compound  space group  system  method  remark  result
rearranged form of α-cristobalite SiO2(101) with NH2, after replacing 4.9 NH2 per nm² by F  -  removal of one surface atom as SiF4(g), 1.63 nm² cell  r2SCAN+rVV10  not checked against measurements; a rebuilt layer, which a real surface needn't reach; an upper bound; the surface is metastable, as it has a lower form  lowest removal energy found among the sites, with any ligands supplied by the surface 7.99 eV
m-HfO$_{2}$ (P21/c) with 1.56% Se on the anion sublattice  -  Hf$_{32}$O$_{63}$Se supercell, cell shape and volume relaxed to zero stress  DFT-r2SCAN  not checked against measurements  ⟨ε$_{∞}$⟩ 4.69
clean (010)-oriented NiSi surface (Pnma convention, b shorter than a and c)  -  I atom (bonded to Ti, and to 2 Ni of the surface) of intact adsorbed TiI4, surface coverage 0.89 nm⁻²  r2SCAN+rVV10  the thin slab distorts; the surface is metastable, as it has a lower form; partly dissociated, with a bond stretched by over 18%; at best metastable, as a reacted form is lower  interatomic distance between bonded I and Ti atoms 3.12 Å; shortest I–Ni_surf bond distance 2.66 Å; d$_{max}$(I–Ni_surf) 2.70 Å; height above the topmost non-hydrogen atom of the adsorbate-free surface 2.4 Å
interstitial iron near the interface between Si$_{4}$O$_{5}$N$_{2}$ and Si(001)  -  0.2 Å into the Si from interface 2, bonded to 1 N + 4 Si at charge +2, bonded to 1 N + 5 Si at charge -1  DFT-HSE06  one site in one model; this method missed its lab check  isotropic HFCC (57Fe) of the atom with the largest spin population, charge state 0 -14.7 MHz
diamond(100)-(2×1), with one H on each dimer atom  -  etch step (*C)2(*CH)CH + OH(g) → (*C)2(*CH)C• + H2O(g) (OH• taking H), 1.01 nm² cell  r2SCAN+rVV10  -  ZPE correction to the adsorption energy before reaction 0.03 eV; ZPE(separated products) − ZPE(separated reactants) 0.01 eV
Cu  No. 225  Rh diffusion via vacancies, substituting for Cu, as a complex with a vacant Cu site  PBEsol on r2SCAN geometries  not checked against measurements  E$_{m}$ (3D) 1.29 eV; peak energy of the highest impurity–vacancy exchange step, measured from the most strongly bound impurity–vacancy pair 1.29 eV; vacancy–solute binding energy, positive for attraction -0.01 eV
bare Ru(0001)  -  band of the skeletal bend at CH bonded to two C and Ru (the 3rd highest in wavenumber of 3 such; 3 modes per cell) at the reacting site after the step RuCp2 → Ru(C5H5)* + C5H5*, 1.0 nm² cell  DFT-PBEsol  not checked against measurements; the product may have lower forms  out-of-plane IR intensity per cell 0.1 km/mol
(Mg, Mo) co-doped monoclinic HfO$_{2}$ (P21/c) with 3.12% Mg and 3.12% Mo on the cation sites  -  fully relaxed Hf$_{30}$MgMoO$_{64}$ supercell, one special quasi-random structure  r2SCAN+rVV10  -  mean Bader net atomic charge on magnesium 1.78 e; mean Bader net atomic charge on hafnium 2.72 e; mean Bader net atomic charge on molybdenum 2.85 e; mean Bader net atomic charge on oxygen -1.35 e
hydroxylated α-Al$_{2}$O$_{3}$(0001) (15.3 bridging OH/nm²)  -  gain peak (mostly the symmetric C-H stretch of CH3 bonded to Si) in the infrared difference spectrum (after less before, reacting groups only, field normal to the surface, 20 cm-1 line width) of the step O-H* + O-SiMe2(NMe2)* → (O)2SiMe2* + HNMe2 (earlier: SiMe2(NMe2)2 binds at O-H and loses NMe2 as HNMe2), 1.4 nm² surface cell  r2SCAN+rVV10  such values missed their lab check in r2SCAN+rVV10; the product may have lower forms  harmonic vibrational wavenumber ν̃ 3009 cm⁻¹
a-In–Ga–Zn–O with cation ratio In:Ga:Zn = 3:1:2  -  O atom (bonded to 3 In and 1 Zn; 2.86 Å from the defect) at interstitial H (charge -1; as H on metal; nearest metals In at 1.8 Å, Zn at 2.0 Å, Ga at 2.7 Å, In at 2.8 Å and Zn at 2.9 Å)  DFT-r2SCAN  not checked against measurements; a learned potential made the glass; usually not the lowest form at this charge; includes a lasting rearrangement of the glass; without the cell's charged background, about 0.2 eV higher per unit of positive charge; with the core hole its sign may differ  O 1s XPS binding energy shift (initial-state approximation) referenced to the mean of all O sites in the defect-free film 0.07 eV; change in the atom's initial-state O 1s binding energy on introducing the defect 0.07 eV
wurtzite-type Zn$_{0.67}$Mg$_{0.33}$O with calcium substituted on 16.7% of the cation sites  -  fully relaxed Zn$_{24}$Mg$_{16}$Ca$_{8}$O$_{48}$ supercell, one special quasi-random structure  r2SCAN+rVV10  -  mean Born effective charge of O, ⊥ c -1.99 e; mean Z*$_{33}$ of O (3 ∥ c) -2.04 e
W$_{2}$C  No. 162  Os diffusion via vacancies, substituting for W, as a complex with a vacant W site  RPBE on r2SCAN geometries  not checked against measurements; activation energies built on it missed their lab check  migration barrier E$_{m}$ (∥ [001]) 2.88 eV; upper bound on the migration barrier for three-dimensional diffusion 3.08 eV; peak energy of the highest impurity–vacancy exchange step, measured from the most strongly bound impurity–vacancy pair 2.54 eV